DFT results

Ba2CoPtN [P4/mmm] was studied in r²SCAN (remark: not the ground state; doubtful), where its ρ_calc equals 7.971 g/cm3, its mean NN distance equals 2.504 Å, its lattice parameter a equals 5.685 Å, its c-axis lattice parameter equals 3.497 Å and its avg. NN distance at the Ba site (2 neighbors) equals 2.843 Å.

Within SCAN, SnPtS4 [Imma] is found to have a heat of formation of -0.51 eV/atom.

Within PBEsol, Ni2SiSe4 [Fd-3m] is found to have a lattice parameter a of 10.11 Å, a ρ_calc of 5.939 g/cm3 and a mean NN distance of 2.397 Å.

RbNbS3 [Amm2] was studied in PET-OMAD-S (machine-learned potential), where its frequency of the lowest Γ-point optical mode (negative values denote imaginary frequencies) equals 83.07 cm-1.

CoPt6Sn [P4/mmm] (-1% biaxial strain in the (001) plane) was studied in PBEsol, where its cell volume per atom equals 15.0 Å3/atom.

Within HSE06, Ta6FeBi2 [P-62m] is found to have a heat of formation of 0.35 eV/atom.

ordered Zn0.25Hg0.75Te [Amm2] was studied in r²SCAN, where its cell volume per atom equals 33.7 Å3/atom.

Within PET-OMat-S (machine-learned potential), K5CuBi2 [R-3m] is found to have a heat of formation of -0.29 eV/atom.

Sr2YRuO6 [C2/m] was studied in HSE06, where its calculated energy band gap equals 2.13 eV.

Ge3Pb8C [P3m1] was studied in PBEsol, where its N(E) within ~0.4 eV of EF equals 0.321 states/eV per atom.

Within PBEsol, UIrGa5 [P4/mmm] (uniaxial strain ε = +1% along [100]) is found to have a calculated energy band gap of 0.00 eV.

Within DSH+SOC, Cs2CaZn2S4 [C2/m] is found to have a calculated smallest valence-to-conduction band gap at the same k-point of 4.496 eV.